Simulation summary

| crystal | case | theory | minimum bond distance r_min(Ru–O) [Å] | d_max(Ru–O) [Å] |
|---|---|---|---|---|
| bare RuO2(110) | surface Ru atom (bonded to 6 O; 1.1 Å below the surface's top heavy atom; one of 6 alike) | r2SCAN+rVV10 | 1.91 | 2.04 |